DFT results

Q: What does PBE0-D3(BJ) on r2SCAN+rVV10 geometries give for the reaction Si-O + NH3 → Si-NH2 + H-O of one molecule with one Si-O bond in phosphosilicate glass (PSG) with P:Si = 1:8 (Si₃₂P₄O₇₄ model) (arithmetic mean across 3 typical bonds) (remark: the same calculation in r2SCAN+rVV10 missed its lab check on reaction energies; the glass is a bond-switching model; at some sites the attacked bond doesn't fully break)?
A: The energy of the product minus that of the free molecule plus the empty glass is 0.81 eV.

Task: estimate the rev-vdW-DF2 result for the reaction SiClI* → SiCl* + I* on Ni-terminated δ-Ni2Si(100) (axes b < a < c) (remark: not checked against measurements; an adsorbate has partly split).
Answer: reaction energy relative to isolated adsorbed species, without coadsorbate interactions -0.24 eV

Q: What does rev-vdW-DF2 give for the reaction SiH3F* → SiH2F* + H* on Si-terminated C54-TiSi2(111) (remark: not checked against measurements)?
A: The reaction energy relative to isolated adsorbed species, without coadsorbate interactions is -0.25 eV.

Task: estimate the rev-vdW-DF2 on r2SCAN+rVV10 geometries result for the reaction Al-O + HF → Al-F + H-O of one molecule with one Al-O bond in amorphous Al2O3 (at one 1.88 Å bond picked for a low transition state, with the attacked Al bonded to 5 O, and the leaving O to 3 Al at angles of 94° and 131° to the bond) (remark: the same calculation in r2SCAN+rVV10 missed its lab check on reaction energies; a learned potential made the glass; other bonds change too; the search is unsure in glasses with a metal).
Answer: energy of the product minus that of the free molecule plus the empty glass -0.75 eV

Task: estimate the rev-vdW-DF2//r2SCAN+rVV10 result for the etch step *MoF3 + *F → MoF4(g) (the Mo is an adatom, and takes F from the terrace) on Mo(110) with 0.9 F/nm² on the terrace (lateral cell area of 1.12 nm²) (remark: not checked against measurements; a structure isn't fully relaxed).
Answer: reaction energy to the most stable adsorbed product state found -0.32 eV

Task: estimate the rev-vdW-DF2 result for adsorbed SiCH₃ + adsorbed H → adsorbed CH₄ + adsorbed Si over Ni(111) (remark: not checked against measurements).
Answer: reaction energy relative to isolated adsorbed species, without coadsorbate interactions 0.75 eV

Task: estimate the r2SCAN+rVV10 result for the reaction HfCp(NMe2)3 → C11H22HfN3* + H* (by C-H scission; HfCp(NMe2)3 = (cyclopentadienyl)tris(dimethylamido)hafnium) at a full inhibitor layer of 2,2,6,6-tetramethyl-3,5-heptanedione (enol) (bound by Hthd → C11H19O2* + ½ H2; 1.9 per nm²) on clean ruthenium (0001) surface (lateral cell area: 1.57 nm²) (remark: not checked against measurements; a product has no bond to the surface, and might desorb).
Answer: E(adsorbed products) − E(separated reactants) 0.79 eV

Task: estimate the r2SCAN+rVV10//rev-vdW-DF2 result for the reaction Ni(acac)* + H* → Ni* + Hacac* on Al/Ni-terminated NiAl(110) (Hacac: acetylacetone (enol), acac: acetylacetonate) (remark: this method puts whole depositions too far uphill).
Answer: reaction energy relative to isolated adsorbed species, without coadsorbate interactions 1.41 eV

Task: estimate the optB88-vdW//rev-vdW-DF2 result for the reaction Si2H6* + F* → SiH3SiH2* + HF* on Si-terminated TaSi2(10-12) (remark: not checked against measurements; an adsorbate has partly split).
Answer: reaction energy relative to isolated adsorbed species, without coadsorbate interactions 1.08 eV

Task: estimate the RPBE//rev-vdW-DF2 result for the reaction Mo(CO)6* → Mo(CO)5* + CO* on Si-terminated tetragonal MoSi2(112) precovered with 15.7 Si per nm² (simulation cell of 1.65 nm² in the surface plane) (remark: this method puts whole depositions too far uphill; the surface itself rearranges; the layer rearranges into a lower form than its reference; the search may have missed a lower arrangement of the layer; the layer is metastable).
Answer: reaction energy relative to isolated adsorbed species, without coadsorbate interactions 0.35 eV

Q: What does optB88-vdW//rev-vdW-DF2 give for the decomposition of surface-bound CCHCH(O)CHC to surface-bound CCHCHCHC and oxygen adatom on Ir(111) (remark: not checked against measurements)?
A: The reaction energy relative to isolated adsorbed species, without coadsorbate interactions is -0.77 eV.

Q: What does r2SCAN+rVV10 give for the reaction Y-O + HF → Y-F + H-O of one molecule with one Y-O bond in a-Y₂Si₂O₇ (for a single typical 2.44 Å bond, target Y 7-fold coordinated by O, leaving O attached to 1 Si and 2 Y at 102° and 136° to the bond) (remark: this method missed its lab check on reaction energies; a learned potential made the glass; other bonds change too; the search is unsure in glasses with a metal; the molecule falls apart with no barrier)?
A: The energy of the product minus that of the free molecule plus the empty glass is -0.68 eV.

Q: What does r2SCAN+rVV10//rev-vdW-DF2 give for cleavage of a bond to H in SiH₃N(C(CH₃)(NCH₃))(CH₃)* forming SiH₂N(C(CH₃)(NCH₃))(CH₃)* and H* on NiSi(111) terminated by a mixed Ni/Si layer (remark: not checked against measurements)?
A: The reaction energy relative to isolated adsorbed species, without coadsorbate interactions is -0.86 eV.

Q: What does rev-vdW-DF2 give for the reaction Ti(N(CH3)2)2* → Ti(CH3NCH2)(N(CH3)2)* + H* on Al-terminated Al3Ti(110) (remark: this method puts whole depositions too far uphill; the program warned about an electronic state)?
A: The reaction energy relative to isolated adsorbed species, without coadsorbate interactions is 0.18 eV.

Q: What does rev-vdW-DF2//r2SCAN+rVV10 give for the reaction SiH2I2 → SiH2I* + I* (opening one of the surface's Si-Si bonds) on Si(100)-(2×1):H with one H per dimer atom (lateral cell area: 1.18 nm²) (remark: not checked against measurements)?
A: The E(adsorbed products) − E(separated reactants) is -0.33 eV.

Task: estimate the ωB97M-V//r2SCAN+rVV10 result for the reaction O-H* + (O)2SiHCl* → (O)3SiH* + HCl (later ligand exchange; following O-H* + SiHCl3 → O-SiHCl2* + HCl and then O-H* + O-SiHCl2* → (O)2SiHCl* + HCl; the grafted Si is bonded to two O of the surface) on amorphous SiO2 with 4.1 OH per nm² (1.45 nm² cell) (remark: not checked against measurements; one patch of a glass that a learned potential made).
Answer: reaction energy to infinitely separated products (best site among those sampled) 1.10 eV

Q: What does rev-vdW-DF2 give for the surface step H₂O* + Br* → HBr* + OH* on the (110) face of tungsten (remark: not checked against measurements)?
A: The reaction energy relative to isolated adsorbed species, without coadsorbate interactions is 1.18 eV.

Task: estimate the RPBE//rev-vdW-DF2 result for surface decomposition of SiHF* to SiH* + F* on the Si termination of tetragonal-phase WSi₂(112) (remark: not checked against measurements; the surface itself rearranges).
Answer: reaction energy relative to isolated adsorbed species, without coadsorbate interactions -0.35 eV

Task: estimate the optB88-vdW//r2SCAN+rVV10 result for the reaction O-H* + Ru(EtCp)(NC4H4) → O-Ru(NC4H4)* + EtCpH (Ru(EtCp)(NC4H4) = (ethylcyclopentadienyl)(pyrrolyl)ruthenium) on amorphous TiO2 with 4.1 OH per nm² (1.46 nm² cell) (remark: not checked against measurements; one patch of a glass that a learned potential made; other bonds change too).
Answer: overall reaction energy, separated reactants to separated products 2.84 eV and desorption energy of the gaseous by-product 3.07 eV

Task: estimate the rev-vdW-DF2 result for the decomposition of surface-bound RhCl₃ to surface-bound RhCl₂ and chlorine adatom on Rh(111) (remark: this method puts whole depositions too far uphill).
Answer: reaction energy relative to isolated adsorbed species, without coadsorbate interactions -0.32 eV

Q: What does r2SCAN+rVV10 give for the reaction Si-N + H2S → Si-SH + H-N of one molecule with one Si-N bond in hydrogenated a-SiCN containing 39 atom % H (Si₃₆N₂₂C₂₈H₅₄ supercell) (for one 1.71 Å bond chosen for a low-energy transition state, attacked Si bonded to 4 N, leaving N bonded to 1 H and 2 Si at 112° and 127° to that bond) (remark: this method missed its lab check on reaction energies; the glass is a bond-switching model; the attacked bond doesn't fully break; the product is barely a minimum)?
A: The energy of the product minus that of the free molecule plus the empty glass is 0.13 eV.

Q: What does r2SCAN+rVV10//rev-vdW-DF2 give for the reaction tmeda* → CH3N(CH3)CH2CHN(CH3)CH3* + H* on Si-terminated CoSi2(111) (tmeda: tetramethylethylenediamine) (remark: not checked against measurements)?
A: The reaction energy relative to isolated adsorbed species, without coadsorbate interactions is -0.22 eV.

Task: estimate the rev-vdW-DF2//r2SCAN+rVV10 result for the reaction WF6 → WF6* (between the inhibitors) at a full inhibitor layer of butanethiol (bound by BuSH → C4H9S* + ½ H2; 5.6 per nm²), less one molecule per cell, on bare TiN(100) slab (lateral cell area: 1.78 nm²) (remark: not checked against measurements; the inhibitors move aside, over an unknown barrier; the reference layer relaxed to a lower form).
Answer: E(adsorbed products) − E(separated reactants) -1.13 eV

Q: What does rev-vdW-DF2//r2SCAN+rVV10 give for the reaction [C2H5O]* + HfCp(NMe2)3 → NMe2* + [C2H5O]Hf(C5H5)(NMe2)2 (HfCp(NMe2)3 = (cyclopentadienyl)tris(dimethylamido)hafnium) at a full inhibitor layer of ethanol (bound by EtOH → C2H5O* + ½ H2; 4.7 per nm²) on clean copper (111) surface (lateral cell area: 1.48 nm²) (remark: not checked against measurements; the separated products may be too high)?
A: The overall reaction energy, separated reactants to separated products is 0.69 eV.